Computed values

tantalum arsenide TaAs in I41md, freestanding 0.69 nm (100) film, conduction along [001] at 300 K, 4 atomic planes thick; PBEsol + non-self-consistent spin-orbit coupling on rescaled r2SCAN geometries (remark: not checked against measurements; very sensitive to the Fermi level); ballistic conductance per unit width G/W 0.950 G₀/nm; ballistic conductance normalised to cross-sectional area 0.107 ×10¹⁵ S/m²; bulk-normalized ballistic conductance per area 5.51; bulk-normalized conductivity (CRTA, same τ as bulk) 4.01
platinum silicide PtSi in Pnma, freestanding 0.84 nm (100) film, 12 atomic layers thick, terminated on each side by Si 0.96 Å above the next Pt plane before relaxation, current in the [010] direction at 300 K; PBEsol on rescaled r2SCAN geometries (remark: not checked against measurements); G_ball/W (ΔEF = -0.2 eV) 6.36 G₀/nm; G_ball/W (ΔEF = -0.1 eV) 5.91 G₀/nm; G_ball/W (ΔEF = +0.1 eV) 5.37 G₀/nm; G_ball/W (ΔEF = +0.2 eV) 4.75 G₀/nm
intermetallic CuAl2 in I4/mcm, freestanding 1.84 nm (110) film, 17 atomic layers, Al termination on both faces, as-cut d12 = 1.35 Å to the subsurface Al layer, ordered O overlayer on the top face, coverage 4.9 atoms nm⁻², T = 300 K, I ∥ [001]; PBEsol on rescaled r2SCAN geometries (remark: not checked against measurements); G_ball/W (ΔEF = -0.2 eV) 15.3 G₀/nm; G_ball/W (ΔEF = -0.1 eV) 15.0 G₀/nm; G_ball/W (ΔEF = +0.1 eV) 15.6 G₀/nm; G_ball/W (ΔEF = +0.2 eV) 15.8 G₀/nm
W in Im-3m, freestanding 0.48 nm (100) film, conduction along [001] at 300 K, 3 atomic planes thick; r2SCAN (remark: not checked against measurements; magnetic here, unlike the bulk, perhaps spuriously; functionals differ widely on its moments); ballistic conductance per unit width G/W 7.97 G₀/nm; ballistic conductance normalised to cross-sectional area 1.30 ×10¹⁵ S/m²; bulk-normalized ballistic conductance per area 1.48; bulk-normalized conductivity (CRTA, same τ as bulk) 1.11; majority-spin ballistic conductance fraction G_maj/(G_maj + G_min) 72 %
Al3Sc in Pm-3m, free-standing 1.02 nm thick (100) film, 5 atomic layers, both faces Al-terminated, with 6 N atoms/nm² adsorbed in an ordered layer on the top face, 300 K, current along [010]; r2SCAN (remark: not checked against measurements); G_ball/W (ΔEF = -0.2 eV) 7.93 G₀/nm; G_ball/W (ΔEF = -0.1 eV) 7.09 G₀/nm; G_ball/W (ΔEF = +0.1 eV) 5.38 G₀/nm; G_ball/W (ΔEF = +0.2 eV) 5.05 G₀/nm
intermetallic RuAl in Pm-3m, freestanding 0.63 nm (110) film, thickness: 3 atomic layers, top-side adsorbate: ordered F at 7.9 atoms/nm², temperature: 300 K, transport direction: [001]; RPBE on rescaled r2SCAN geometries (remark: not checked against measurements); ballistic conductance per unit width G/W 7.86 G₀/nm; ballistic conductance normalised to cross-sectional area 0.951 ×10¹⁵ S/m²; bulk-normalized ballistic conductance per area 0.766; bulk-normalized conductivity (CRTA, same τ as bulk) 0.531; G_bal/G_bal,clean along the same crystal direction 0.942
MoSi2 in I4/mmm, free-standing 0.59 nm thick (101) film, 6 atomic layers, both faces Si-terminated and cut 0.99 Å above the next Mo layer, 300 K, current along [1-1-1]; RPBE on rescaled r2SCAN geometries (remark: not checked against measurements); G_ball/W (ΔEF = -0.2 eV) 5.07 G₀/nm; G_ball/W (ΔEF = -0.1 eV) 4.85 G₀/nm; G_ball/W (ΔEF = +0.1 eV) 4.63 G₀/nm; G_ball/W (ΔEF = +0.2 eV) 4.82 G₀/nm
Nb in Im-3m, freestanding 2.97 nm (111) film, conduction along [10-1] at 300 K, 31 atomic planes thick; r2SCAN (remark: not checked against measurements; a slightly lower magnetic state may exist); G_ball/W (ΔEF = -0.2 eV) 34.3 G₀/nm; G_ball/W (ΔEF = -0.1 eV) 31.0 G₀/nm; G_ball/W (ΔEF = +0.1 eV) 27.1 G₀/nm; G_ball/W (ΔEF = +0.2 eV) 24.2 G₀/nm
niobium arsenide NbAs in I41md, freestanding 0.59 nm (001) film, 4 atomic layers thick, inequivalent surfaces, Nb-terminated top covered by an ordered nitrogen overlayer at 8.3 atoms nm⁻², T = 300 K, current ∥ the less conductive in-plane ⟨100⟩ axis; r2SCAN (remark: not checked against measurements); G_ball/W (ΔEF = -0.2 eV) 5.16 G₀/nm; G_ball/W (ΔEF = -0.1 eV) 5.95 G₀/nm; G_ball/W (ΔEF = +0.1 eV) 3.92 G₀/nm; G_ball/W (ΔEF = +0.2 eV) 3.33 G₀/nm
rhodium silicide RhSi in P213, freestanding 1.08 nm (111) film, asymmetric slab of 16 atomic layers, Rh-terminated top surface cut 0.81 Å above the next Si layer, T = 300 K, transport along [1-21]; PBEsol on rescaled r2SCAN geometries (remark: not checked against measurements); G_ball/W (ΔEF = -0.2 eV) 2.76 G₀/nm; G_ball/W (ΔEF = -0.1 eV) 3.30 G₀/nm; G_ball/W (ΔEF = +0.1 eV) 1.85 G₀/nm; G_ball/W (ΔEF = +0.2 eV) 1.24 G₀/nm
Ir in Fm-3m, freestanding 1.78 nm (111) film, thickness: 8 atomic layers, top-side adsorbate: ordered N at 7.8 atoms/nm², temperature: 300 K, transport direction: [1-21]; PBEsol + non-self-consistent spin-orbit coupling on rescaled r2SCAN geometries (remark: not checked against measurements); G_ball/W (ΔEF = -0.2 eV) 31.8 G₀/nm; G_ball/W (ΔEF = -0.1 eV) 32.2 G₀/nm; G_ball/W (ΔEF = +0.1 eV) 31.6 G₀/nm; G_ball/W (ΔEF = +0.2 eV) 31.6 G₀/nm
nickel silicide NiSi in Pnma, freestanding 0.84 nm (001) film, 12 atomic layers, Si termination top and bottom, bulk-truncated d12(Si–Ni) = 0.59 Å, ordered F adatoms (5.9 nm⁻²) on the top face only, 300 K, I ∥ [010]; PBEsol on rescaled r2SCAN geometries (remark: not checked against measurements); G_ball/W (ΔEF = -0.2 eV) 6.34 G₀/nm; G_ball/W (ΔEF = -0.1 eV) 6.30 G₀/nm; G_ball/W (ΔEF = +0.1 eV) 6.09 G₀/nm; G_ball/W (ΔEF = +0.2 eV) 6.47 G₀/nm